Calculations on trigonal U-Ru-Sn compound URuSn (P31m, No. 157) with DFT-r2SCAN yield a DOS near E$_F$ (about ±0.4 eV) of 0.996 states/eV per atom, a spin polarization near the Fermi level of 45.46 % and a largest atomic spin magnetic moment of 1.919 Bohr magnetons.
With SOGGA, we obtain for a chromium atom occupying a manganese lattice site in tetragonal BaMnNiP$_2$ (barium manganese nickel phosphide) (I$\bar{4}$m2, No. 119) (1 in 5) (remark: doubtful: it includes the strain energy of another functional's geometry) a ΔE$_{sub}$ of 0.23 eV.